DFT results

Within r2SCAN linear response, Monte Carlo, infinite-layer CuSrO2 [P4/mmm, no. 123] is found to have a Néel temperature from linear-response theory of 169 K. As measured, CuSrO2 (Cmcm) has a Néel temperature of 5 K (zigzag double-chain compound).